Simulation summary

| formula | case | method | remark | result |
|---|---|---|---|---|
| amorphous InGaZnO4 (cooled at 3 K/ps) | Zn atom (neighbours O at 1.95, 1.99, 2.03 and 2.04 Å; nearest metal Zn at 2.95 Å; 2.43 Å from the defect) at interstitial H (charge +1; as a hydroxyl; nearest metals Ga at 2.3 Å, Zn at 2.4 Å, Zn at 2.5 Å, Ga at 2.6 Å and Zn at 3.2 Å) | LAK on r2SCAN geometries | such values missed their lab check; a learned potential made the glass; the sign means little, as η is near 1 | C_Q (e²qQ/h) of ⁶⁷Zn -17.1 MHz; EFG asymmetry parameter η 0.90 |
| amorphous In-Ga-Zn-O (In:Ga:Zn = 5:1:3) | Zn atom (bonded to 4 O at 1.93 to 2.06 Å), defect-free, quenched sample 3 | r2SCAN with semicore states | such values missed their lab check; a learned potential made the glass | C_Q (e²qQ/h) of ⁶⁷Zn 10.0 MHz |
| amorphous In-Ga-Zn-O (In:Ga:Zn = 2:1:1) | Zn atom (bonded to 4 O; 2.65 Å from the defect) at an O vacancy holding one H (charge -1; as H on metal; the missing O was bonded to 1 Ga and 2 Zn; nearest metals Zn at 1.6 Å, Ga at 1.6 Å, Zn at 2.2 Å, Zn at 2.6 Å and In at 3.3 Å) | HSE06 on r2SCAN geometries | such values missed their lab check; a learned potential made the glass; the structure isn't a minimum in HSE06; it may ionize in a larger cell; metals trap two of the electrons, and in HSE06 such forms are almost never as stable as charge +1 | C_Q (e²qQ/h) of ⁶⁷Zn 40.4 MHz |
| amorphous In-Ga-Zn oxide (In:Ga:Zn = 5:1:6) | Zn atom (bonded to 4 O; 3.07 Å from the defect) at an O vacancy holding one H (charge -1; as H on metal; the missing O was bonded to 2 In and 2 Zn; nearest metals Zn at 1.9 Å, In at 2.1 Å, In at 2.1 Å, Zn at 2.5 Å and In at 3.2 Å) | LAK on r2SCAN geometries | such values missed their lab check; a learned potential made the glass; it may ionize in a larger cell; metals trap two of the electrons, and in HSE06 such forms are almost never as stable as charge +1 | C_Q (e²qQ/h) of ⁶⁷Zn 9.7 MHz |
| amorphous In-Zn oxide (In:Zn = 1:3) | Zn atom (bonded to 4 O; 3.19 Å from the defect) at an O vacancy holding two H (charge +2; as one H on metal and a hydroxyl; the missing O was bonded to 1 In and 3 Zn; nearest metals Zn at 1.9 Å, Zn at 1.9 Å, In at 2.4 Å, Zn at 2.5 Å and Zn at 3.0 Å) | HSE06 on r2SCAN geometries | such values missed their lab check; a learned potential made the glass | C_Q (e²qQ/h) of ⁶⁷Zn -25.1 MHz |
| amorphous In-Ga-Zn-O (In:Ga:Zn = 4:2:3) | Zn atom (bonded to 4 O at 1.95 to 2.01 Å), defect-free, quenched sample 4 | r2SCAN with semicore states | such values missed their lab check; a learned potential made the glass; the sign means little, as η is near 1 | C_Q (e²qQ/h) of ⁶⁷Zn -15.6 MHz |
| amorphous In-Ga-Zn-O (In:Ga:Zn = 2:1:2) | Zn atom (bonded to 4 O; 3.67 Å from the defect) at an O vacancy holding one H (charge +1; as H on metal; the missing O was bonded to 2 In and 2 Zn; nearest metals Zn at 1.8 Å, Zn at 1.9 Å, In at 2.2 Å, In at 2.6 Å and Ga at 3.4 Å) | HSE06 on r2SCAN geometries | such values missed their lab check; a learned potential made the glass | C_Q (e²qQ/h) of ⁶⁷Zn 30.9 MHz |
| a-In-Zn-O (cation ratio In:Zn = 1:5) | Zn atom (bonded to 5 O; to 4 O without the defect; 2.73 Å from the defect) at interstitial H (charge +1; as a hydroxyl; nearest metals Zn at 2.4 Å, Zn at 2.5 Å, Zn at 2.6 Å, Zn at 2.6 Å and Zn at 2.7 Å) | HSE06 on r2SCAN geometries | such values missed their lab check; a learned potential made the glass; includes a lasting rearrangement of the glass | C_Q (e²qQ/h) of ⁶⁷Zn 14.0 MHz |
| amorphous In-Ga-Zn-O (In:Ga:Zn = 1:3:2) | Zn atom (bonded to 4 O; 3.96 Å from the defect) at an O vacancy (charge 0; the missing O was bonded to 3 Ga; nearest metals Ga at 1.4 Å, Ga at 1.7 Å, Ga at 1.9 Å, Zn at 3.5 Å and Zn at 3.5 Å) | r²SCAN | such values missed their lab check; a learned potential made the glass | C_Q (e²qQ/h) of ⁶⁷Zn -11.7 MHz; EFG asymmetry parameter η 0.68 |
| amorphous In-Ga-Zn-O (In:Ga:Zn = 1:3:6) | Zn atom (bonded to 4 O at 1.94 to 2.02 Å) (the higher in coupling of 2 such), defect-free, quenched sample 3 | r²SCAN | such values missed their lab check; a learned potential made the glass | C_Q (e²qQ/h) of ⁶⁷Zn -15.8 MHz; EFG asymmetry parameter η 0.64 |
| amorphous In-Ga-Zn-O (In:Ga:Zn = 3:1:2) | Zn atom (bonded to 4 O; 3.76 Å from the defect) at an O vacancy holding one H (charge +1; as H on metal; the missing O was bonded to 3 In; nearest metals In at 2.0 Å, In at 2.3 Å, In at 2.5 Å, Zn at 3.6 Å and In at 3.7 Å) | r²SCAN | such values missed their lab check; a learned potential made the glass | C_Q (e²qQ/h) of ⁶⁷Zn 26.1 MHz; EFG asymmetry parameter η 0.17 |
| amorphous In-Ga-Zn-O (In:Ga:Zn = 1:1:4) | Zn atom (bonded to 4 O at 1.93 to 2.01 Å) (the lower in coupling of 2 such), defect-free, quenched sample 1 | r²SCAN | such values missed their lab check; a learned potential made the glass | C_Q (e²qQ/h) of ⁶⁷Zn -19.0 MHz; EFG asymmetry parameter η 0.62 |
| amorphous In-Ga-Zn-O (In:Ga:Zn = 2:1:3) | Zn atom (bonded to 4 O and 1 H; to 4 O without the defect; 2.12 Å from the defect) at interstitial H (charge -1; as H on metal; nearest metals Zn at 1.6 Å, Zn at 1.9 Å, Zn at 2.1 Å, Zn at 2.3 Å and Zn at 3.0 Å) | LAK on r2SCAN geometries | such values missed their lab check; a learned potential made the glass; usually not the lowest form at this charge | C_Q (e²qQ/h) of ⁶⁷Zn 32.8 MHz |
| amorphous In-Ga-Zn-O (In:Ga:Zn = 4:1:1) | Zn atom (bonded to 4 O and 1 H; to 4 O without the defect; 2.01 Å from the defect) at interstitial H (charge -1; as H on metal; nearest metals In at 1.9 Å, Zn at 2.0 Å, In at 2.0 Å, Ga at 3.2 Å and In at 3.5 Å) | r²SCAN | such values missed their lab check; a learned potential made the glass; usually not the lowest form at this charge | C_Q (e²qQ/h) of ⁶⁷Zn -16.3 MHz; EFG asymmetry parameter η 0.57 |
| a-In-Zn-O (cation ratio In:Zn = 1:1) | Zn atom (bonded to 4 O at 1.91 to 1.97 Å), defect-free, quenched sample 4 | LAK on r2SCAN geometries | such values missed their lab check; a learned potential made the glass | C_Q (e²qQ/h) of ⁶⁷Zn 24.2 MHz |
| a-Ga-Zn-O (cation ratio Ga:Zn = 2:1) | Zn atom (bonded to 4 O at 1.91 to 2.11 Å), defect-free, quenched sample 2 | r2SCAN with semicore states | such values missed their lab check; a learned potential made the glass | C_Q (e²qQ/h) of ⁶⁷Zn 21.0 MHz |